[binary-encounter-Bethe (BEB) theory on G0W0 levels//ωB97X-D3(BJ)] gaseous W(CO)5(NH3), name: amminepentacarbonyltungsten (remark: not checked against measurements): electron-impact TICS at 8 eV = 0.300 Å², electron-impact TICS at 10 eV = 1.60 Å², electron-impact TICS at 12 eV = 2.77 Å², electron-impact TICS at 15 eV = 4.47 Å², electron-impact TICS at 20 eV = 9.26 Å², electron-impact TICS at 30 eV = 16.8 Å²
[DFT-r2SCAN] amorphous In-Ga-O with In:Ga = 2:1, In atom (bonded to 6 O; 3.32 Å from the defect) at interstitial H (charge -1; as H on metal; nearest metals Ga at 1.8 Å, In at 1.9 Å, Ga at 2.5 Å, Ga at 2.9 Å and Ga at 3.1 Å) (remark: not checked against measurements; a learned potential made the glass; usually not the lowest form at this charge; without the cell's charged background, about 0.2 eV higher per unit of positive charge; with the core hole its sign may differ): initial-state contribution to the In 1s binding energy shift from the average over In atoms in the defect-free film = 0.69 eV, defect-induced initial-state shift in the In 1s binding energy of the same atom = 0.07 eV